| Formula | Space group | Method | Result |
|---|---|---|---|
| rhombohedral Ca4Pd2PtAg | No. 166 | DFT (r2SCAN) | mean Bader basin volume V_Bader of Ca 13.6 Å^3; mean Bader basin volume V_Bader of Pd 30.2 Å^3; mean Bader basin volume V_Bader of Pt 32.9 Å^3; mean Bader basin volume V_Bader of Ag 29.4 Å^3 |
| monoclinic Cs2Mg3H8 | No. 12 | DFT (r2SCAN) | mean Bader basin volume V_Bader of Cs 39.0 Å^3; mean Bader basin volume V_Bader of Mg 6.1 Å^3; mean Bader basin volume V_Bader of H 15.1 Å^3 |
| rhombohedral CuAuO2 | No. 166 | DFT (r2SCAN) | mean Bader basin volume V_Bader of Cu 7.8 Å^3; mean Bader basin volume V_Bader of Au 18.2 Å^3; mean Bader basin volume V_Bader of O 10.4 Å^3 |
| PdAu2Te4 | Imma | r2SCAN+rVV10 | mean Bader basin volume V_Bader of Pd 17.9 Å^3; mean Bader basin volume V_Bader of Au 25.9 Å^3; mean Bader basin volume V_Bader of Te 30.1 Å^3 |
| AgCuBr6 | P-1 | r2SCAN+rVV10 | mean Bader basin volume V_Bader of Ag 19.1 Å^3; mean Bader basin volume V_Bader of Cu 12.1 Å^3; mean Bader basin volume V_Bader of Br 34.4 Å^3 |
| orthorhombic MnIrPt14 | No. 38 | DFT (r2SCAN) | mean Bader basin volume V_Bader of Mn 9.4 Å^3; mean Bader basin volume V_Bader of Ir 15.6 Å^3; mean Bader basin volume V_Bader of Pt 15.6 Å^3 |
| tetragonal PtGaO4 | No. 109 | DFT (r2SCAN) | mean Bader basin volume V_Bader of Pt 11.7 Å^3; mean Bader basin volume V_Bader of Ga 6.9 Å^3; mean Bader basin volume V_Bader of O 11.0 Å^3 |
| tetragonal LaYF6 | No. 84 | DFT (r2SCAN) | mean Bader basin volume V_Bader of La 18.4 Å^3; mean Bader basin volume V_Bader of Y 11.7 Å^3; mean Bader basin volume V_Bader of F 14.4 Å^3 |
| triclinic Li2La3CmSb2O12 | No. 1 | DFT (r2SCAN) | mean Bader basin volume V_Bader of Li 3.1 Å^3; mean Bader basin volume V_Bader of La 17.9 Å^3; mean Bader volume per curium atom 17.0 Å^3; mean Bader basin volume V_Bader of Sb 8.6 Å^3; mean Bader basin volume V_Bader of O 13.5 Å^3 |
| triclinic FeSnF6 | No. 2 | r2SCAN+U | mean Bader basin volume V_Bader of Fe 9.6 Å^3; mean Bader basin volume V_Bader of Sn 9.2 Å^3; mean Bader basin volume V_Bader of F 15.2 Å^3 |
| orthorhombic Au2Zn3Ga | No. 26 | DFT (r2SCAN) | mean Bader basin volume V_Bader of Au 22.0 Å^3; mean Bader basin volume V_Bader of Zn 13.2 Å^3; mean Bader basin volume V_Bader of Ga 14.7 Å^3 |
| RhIr3 | Cmmm | DFT (r2SCAN) | mean Bader basin volume V_Bader of Rh 12.8 Å^3; mean Bader basin volume V_Bader of Ir 14.5 Å^3 |
| tetragonal Mg2Pd9Ag | No. 123 | DFT (r2SCAN) | mean Bader basin volume V_Bader of Mg 5.3 Å^3; mean Bader basin volume V_Bader of Pd 17.5 Å^3; mean Bader basin volume V_Bader of Ag 14.9 Å^3 |
| orthorhombic rubidium hexafluorouranate(IV) | No. 63 | r2SCAN+U | mean Bader basin volume V_Bader of Rb 25.0 Å^3; mean Bader basin volume V_Bader of U 15.7 Å^3; mean Bader basin volume V_Bader of F 15.6 Å^3 |
| hexagonal Y10Ge3Si3 | No. 189 | DFT (r2SCAN) | mean Bader basin volume V_Bader of Y 18.3 Å^3; mean Bader basin volume V_Bader of Ge 34.5 Å^3; mean Bader basin volume V_Bader of Si 34.6 Å^3 |
| orthorhombic CaMg2Zn10 | No. 69 | DFT (r2SCAN) | mean Bader basin volume V_Bader of Ca 14.2 Å^3; mean Bader basin volume V_Bader of Mg 6.3 Å^3; mean Bader basin volume V_Bader of Zn 19.0 Å^3 |